| Compound | Space group | Theory | HSE06 frequency of the strongest IR mode [cm^-1] | Maximum IR mode intensity calculated with HSE06 [km/mol per formula unit] | Volume-normalised total infrared band strength at the HSE06 level [km/mol per Å³] | HSE06 IR intensity ratio I_max/ΣI [%] | Frequency of the highest optical mode at Γ calculated with the HSE06 hybrid functional, neglecting LO–TO splitting [cm^-1] |
|---|---|---|---|---|---|---|---|
| ZrGe₂O₆ | P3̄1m, #162 | DFT-HSE06 | 471 | 2947 | 103.19 | 31 | 779 |